Calculated properties

| Compound | Space group | Case | Theory | Remark | Ionization potential [eV] | expt. |
|---|---|---|---|---|---|---|
| monoclinic LiHTeO₄ | #7 | (0 1 0) slab | r2SCAN+rVV10 | - | 6.87 | - |
| barite-type SrBeF₄ | - | (2 1 0) slab | DFT-r2SCAN | - | 9.09 | - |
| tetragonal CuGeO₃ | #137 | (0 0 1) slab | r2SCAN+U+rVV10 | - | 7.56 | - |
| monoclinic Au₂TeO₆ | #14 | (1 0 0) slab | r2SCAN+D4 | - | 7.58 | - |
| tetragonal La₁₅AuO₂₄ | #87 | (1 1 1) slab | DFT-r2SCAN | - | 4.95 | - |
| trigonal TlPa₃O₈ | #164 | (0001) slab | r2SCAN+rVV10 | - | 6.10 | - |
| rhombohedral Sc₃CrO₆ | #148 | (112̄3) slab | DFT-r2SCAN | - | 4.74 | - |
| monoclinic Zn₂Be₃Te₅ | #4 | (3 0 4̄) slab | DFT-r2SCAN | - | 5.63 | - |
| cinnabar HgTe | P3121 | (10-10) surface | r2SCAN+rVV10 | - | 5.09 | HgTe (F-43m): ionisation energy = 5.5 eV (photoelectric threshold) |
| tetragonal SnGe₂₅Si₁₄ | #81 | (1 1 0) slab | DFT-r2SCAN | - | 4.88 | - |
| tetragonal SrPdF₄ | #140 | (1 0 0) slab | DFT-r2SCAN | - | 6.59 | - |
| Pb5Hf4ZrO15 | R-3 | (0001) surface | DFT-r2SCAN | - | 4.90 | - |
| orthorhombic InSn₂Te₂I | #63 | (0 1 0) slab | r2SCAN+rVV10 | - | 4.11 | - |
| monoclinic ZnBe₄Se₅ | #4 | (3 0 1) slab | r2SCAN+rVV10 | - | 6.26 | - |
| tetragonal LuOI | #129 | (0 0 1) slab | DFT-r2SCAN | - | 6.41 | - |
| tetragonal Ba₂LaSF₅ | #129 | (1 0 2) slab | DFT-r2SCAN | - | 4.67 | - |
| tetragonal BaMg₂Al₂N₄ | #83 | (1 1 0) slab | DFT-r2SCAN | - | 2.19 | - |
| monoclinic Sb₂SeS₂ | #12 | (1 0 0) slab | r2SCAN+rVV10 | - | 5.63 | - |
| triclinic TiGeF₆ | #2 | (0 0 1) slab | DFT-r2SCAN | - | 8.37 | - |
| monoclinic Li₂Ca₆Mg₃ZrS₁₂ | #12 | (1 3 2) slab | DFT-r2SCAN | - | 5.36 | - |
| monoclinic CuMg₄O₅ | #12 | (3 0 1̄) slab | r2SCAN+U | - | 4.79 | - |
| rhombohedral MgZrO₃ | #161 | (112̄0) slab | DFT-r2SCAN | - | 6.87 | - |
| monoclinic Bi₃SbS₆ | #11 | (1 0 2̄) slab | r2SCAN+rVV10 | - | 5.47 | - |
| trigonal TiNb₂Co₂NiSi₃ | #156 | (112̄0) slab, NM calculation | DFT-r2SCAN | - | 4.24 | - |
| monoclinic Ga₃Al₄SbAs₆ | #5 | (3 0 2̄) slab | DFT-r2SCAN | - | 5.31 | - |
| tetragonal Ca₄LaAsSe₄ | #87 | (3 1 0) slab | r2SCAN+rVV10 | - | 3.83 | - |
| monoclinic Rb₂VSe₃ | #12 | (1 1 1̄) slab | DFT-r2SCAN | - | 3.74 | - |
| orthorhombic RbDy₂CuS₄ | #63 | (1 3 0) slab | r2SCAN+rVV10 | 4f levels left out | 4.41 | - |
| triclinic Ni₁₁Fe₂O₁₄ | #2 | (2 2̄ 1) slab | DFT-r2SCAN | - | 4.74 | - |
| orthorhombic GeSi₃ | #51 | (0 0 1) slab | r2SCAN+rVV10 | - | 4.78 | - |
| monoclinic Cs₂Na₃WAs₃Se | #14 | (0 1 0) slab | DFT-r2SCAN | - | 2.14 | - |
| rhombohedral InPaO₃ | #160 | (112̄0) slab | r2SCAN+rVV10 | - | 4.86 | - |